amorphous In-Ga-Zn oxide (In:Ga:Zn = 1:3:2), O atom (bonded to 1 In and 2 Ga; 3.54 Å from the defect) at interstitial H (charge -1; as a hydroxyl; nearest metals Ga at 2.4 Å, Zn at 2.4 Å, In at 2.7 Å, Ga at 3.0 Å and Ga at 3.0 Å)
functional: r2SCAN
remark: such values missed their lab check; a learned potential made the glass; metals trap two of the electrons, and in HSE06 such forms are almost never as stable as charge +1; the sign means little, as η is near 1
¹⁷O quadrupolar coupling constant C_Q: 4.11 MHz
electric-field-gradient (EFG) asymmetry η: 0.94

ZrF$_4$/SiH$_3$Cl thermal ALD of ZrSi$_2$ on the Si-terminated ZrSi$_2$(021) surface (axes c < a < b), doses: 10 Pa for 2 s then 100 Pa for 10 s, with 5 s purges
functional: a mean-field microkinetic model on rev-vdW-DF2 (worse than guessing on published processes)
remark: this model missed its lab check; some by-products' volatility is assumed; no growth of ZrSi2; that may be false, as this functional puts deposition too far uphill
net Si deposition per ALD cycle at 300 °C: 0.13 atoms/nm²
net Zr deposition per ALD cycle at 300 °C: 0.063 atoms/nm²

clean CoSi$_2$(111) (Si-Co-Si trilayer at the surface) after uptake of 0.9 O/nm², reaction O(g) → O(surface), 1.10 nm² cell
functional: r2SCAN+rVV10
remark: not checked against measurements
mean differential reaction energy over the range from zero to this coverage: -5.55 eV

uncoated rutile-phase TiO$_2$(110), ordered monolayer of the carboxylic acid C5H10O2 (R-COOH → RCOO* + H*, R = butyl, H* on a surface anion)
functional: rev-vdW-DF2
remark: this kind of calculation missed its lab check; sensitive to the slab's thickness; at one density or more, not every molecule is bonded to the surface; at one density or more, protons moved, so the layer isn't quite the equation's product
grafting density giving the lowest per-molecule energy (of 2.61, 3.49 and 5.23): 2.61 molecules/nm²

gaseous SnCl3(OtBu), name: (tert-butoxo)trichlorotin
functional: binary-encounter-Bethe (BEB) theory on G0W0 levels//ωB97X-D3(BJ)
remark: not checked against measurements
total electron impact ionisation cross-section at 100 eV: 25.3 Å²
total electron impact ionisation cross-section at 200 eV: 19.8 Å²
total electron impact ionisation cross-section at 500 eV: 11.5 Å²
total electron impact ionisation cross-section at 1000 eV: 6.91 Å²

CuAl$_2$ (space group I4/mcm, No. 140), randomly distributed Nb_Al substitutional defects, 2.9 per 100 lattice sites, or 4% of the Al sites
functional: PBEsol
remark: many defects may have changed form on relaxing
RMS atomic displacement from lattice sites: 0.14 angstrom
max. principal strain vs. ideal crystal of equal volume, any cell, ±2 % points: 0.7 %

Ta$_2$Si (space group I4/mcm, No. 140), freestanding NW (wire axis ∥ [110], D = 0.48 nm), 10 atoms per repeat, as Ta6Si4
functional: r2SCAN
broken-bond fraction of the ideal bulk-truncated structure (bulk bonds ≤ 3.16 Å): 49 %
fraction of atoms with CN < CN_bulk in the ideal bulk-truncated structure: 100 %

a-SiO$_2$ with 4.1 surface OH sites per nm², band of the Si-O stretch of OH bonded to Si (mixed with the bend of OH bonded to Si; motion of the slab's own bonds; the lower in wavenumber of 2 such; one mode per cell) at the reacting site after the step O-H* + SiCl4 → O-SiCl3* + HCl, 1.5 nm² cell
functional: r2SCAN+rVV10
remark: not checked against measurements; one small patch, and a learned potential made the glass; the product may have lower forms
IR band intensity per simulation cell (electric field along the surface normal): 65 km/mol

LiF(100) surface, ligand transfer F* + TiBr4 → Br* + TiFBr3, which hands Br to a top Li atom (originally bonded to 5 F), 1.18 nm² cell
functional: r2SCAN+rVV10
remark: not checked against measurements
ΔE$_{ads}$ before reaction (negative if bound): -0.49 eV
reaction energy from the separated reactants to the separated products: 0.15 eV

HfZrO$_4$ (space group Pc, No. 7), Sr-for-Hf substitution, net spin 0 μB at charge 0 and 1 μB at charge -1
functional: HISS
remark: one charge is never the lowest (negative U)
configuration coordinate displacement ΔQ for the 0/-1 transition: 6.95 amu^½ Å
largest atom displacement on changing charge state, 0/-1: 0.52 angstrom

IrAl (space group Pm$\bar{3}$m, No. 221), randomly distributed Mg_Al substitutional defects, 25.0 per 100 lattice sites, or 50% of the Al sites, atoms at rest, averaged over directions
functional: LDA + Kubo-Greenwood on PBEsol geometries
remark: the extrapolation to zero broadening is over 20% unsure; unreliable and perhaps mostly an artifact, as the method gives even the perfect crystal a sizable resistivity; spin-orbit coupling, which is left out, would probably raise it
residual (zero-temperature) resistivity: 5.7 μΩ cm
residual resistivity per unit defect concentration: 0.23 μΩ cm per % of sites

gaseous Cr(CO)4(NH3)⁻, doublet, anion of: amminetetracarbonylchromium
functional: ωB97X-D3(BJ)
shortest central atom–ligand distance d(Cr–C): 1.808 angstrom
longest Cr–C distance from the central atom to a ligand: 1.873 angstrom
Cr–N interatomic distance: 2.206 angstrom
narrowest C–Cr–C angle: 87 deg
maximum C-Cr-C angle: 163 deg
θ$_{min}$(C–Cr–N): 91 deg